Crystal & System & Theory & Remark & log10 of the rate constant in s⁻¹ from the adsorbed state at 100 °C & log10 of the rate constant in s⁻¹ from the adsorbed state at 200 °C & log10 of the rate constant in s⁻¹ from the adsorbed state at 300 °C & log10 of the rate constant in s⁻¹ from the adsorbed state at 400 °C \\
\hline
bare m-HfO$_{2}$($\bar{1}$11) & reaction WCl5 → WCl4* + Cl* (dissociative adsorption), periodic surface cell, 1.31 nm² & transition-state theory on r2SCAN+rVV10 & this method missed its lab check on barriers & 6.9 & 8.1 & 8.8 & 9.4 \\